{"formula": "VCuTe2", "sg": "P21/m", "case": "spins up-down-up-down", "xc": "PBEsol", "largest spin moment on one atom [μB]": 1.518, "energy relative to the parallel start [meV per V atom]": 67.38, "density of states within about 0.4 eV of the Fermi level [states/eV per atom]": 0.720}
{"formula": "LaY2RhPd2Al3", "sg": "Amm2", "case": "+1.5% [001] uniaxial strain", "xc": "OFR2", "density of states within about 0.2 eV of the Fermi level [states/eV per atom]": 0.699}
{"formula": "Ti2Ag3", "sg": "I4/mmm", "case": "under an applied pressure of 5 GPa", "xc": "PBEsol", "density of states within about 0.2 eV of the Fermi level [states/eV per atom]": 0.947, "spin polarisation near the Fermi level [%]": -6.02, "largest spin moment on one atom [μB]": 0.481}
{"formula": "TiRuCoAl", "sg": "Pmmm", "xc": "PET-OMat-S (machine-learned potential)", "lowest optical phonon at the zone centre (negative if imaginary) [cm⁻¹]": 195.6}
{"formula": "Pb5SnZnSe7", "sg": "R3m", "case": "under an applied pressure of 1.5 GPa", "xc": "r²SCAN", "lattice constant a [Å]": 4.226, "lattice constant c [Å]": 72.78, "density [g/cm³]": 7.846, "mean distance to the nearest neighbour [Å]": 2.968, "shortest distance from Se to its first shell of neighbours [Å]": 2.758, "longest distance from Se to its first shell of neighbours [Å]": 3.077}
{"formula": "Sc2Sb4O8BrCl", "sg": "I4/mmm", "xc": "rSCAN", "mean electron mass [m_e]": 0.27}
{"formula": "ordered Sn3.5Si0.5Pb3", "sg": "R3m", "xc": "LDA", "density of states within about 0.4 eV of the Fermi level [states/eV per atom]": 0.218}
{"formula": "Sn3O4", "sg": "P2_1/c", "case": "(100)-plane biaxial strain: +1.5%", "xc": "HSE06", "theoretical smallest direct gap [eV]": 2.933}
{"formula": "Ga4Al2P3As3", "sg": "Pm", "xc": "PBEsol", "remark": "doubtful", "mean electron mass [m_e]": 0.17}
{"formula": "InGaMgS4", "sg": "R3m", "xc": "r²SCAN", "energy of formation [eV/atom]": -0.96}
{"formula": "La2SeH4", "sg": "R-3m", "xc": "r²SCANh", "theoretical band gap [eV]": 3.05}
{"formula": "PdNi3Ge2", "sg": "P4mm", "xc": "r²SCAN", "reflectance at 589 nm [%]": 54.35, "refractive index at 589 nm": 3.036, "extinction coefficient at 589 nm": 3.212, "refractive index at 193 nm": 1.504, "extinction coefficient at 193 nm": 1.902}
{"formula": "ScInGaTiO6", "sg": "R3", "xc": "HSE06", "largest spin moment on one atom [μB]": 0.765}
{"formula": "Ti4Pd", "sg": "I4/mmm", "xc": "MACE-MPA-0 (machine-learned potential)", "volume [Å³/atom]": 16.5}
{"formula": "Cu3Mg", "sg": "Pm-3m", "xc": "HSE03", "theoretical band gap [eV]": 0.00}
{"formula": "Cs2NaCoC6N6", "sg": "Fm-3m", "case": "(001)-plane biaxial strain: +1.2%", "xc": "r²SCAN", "theoretical band gap [eV]": 4.78}